YPd<sub>3</sub>Au<sub>3</sub> (#148) by r2SCAN -> average Bader volume of Y 13.3 Å³, average Bader volume of Pd 17.1 Å³, average Bader volume of Au 19.4 Å³
LaCu<sub>2</sub>Ga<sub>2</sub> (#139) by r2SCAN -> ε′(633 nm) -10, ε<sub>2</sub> at 633 nm 15